orthorhombic CaNiSn$_3$ (Cmmm)
functional: r2SCAN
principal component of the electric field gradient at the calcium site: -0.60 ×10²¹ V/m²
EFG asymmetry parameter η at the Ca site: 0.78
Ca quadrupolar coupling constant C$_Q$ (absolute value): 0.590 MHz
Ca NQR frequency ν$_{NQR}$ (highest line): 0.118 MHz
principal component of the electric field gradient at the nickel site: -3.30 ×10²¹ V/m²
EFG asymmetry parameter η at the Ni site: 0.16

orthorhombic Mg$_{11}$Mn$_2$O$_{13}$ (Immm)
functional: r2SCAN+U
principal component of the electric field gradient at the manganese site: -2.28 ×10²¹ V/m²
EFG asymmetry parameter η at the Mn site: 0.86
Mn quadrupolar coupling constant C$_Q$ (absolute value): 18.2 MHz
Mn NQR frequency ν$_{NQR}$ (highest line): 4.93 MHz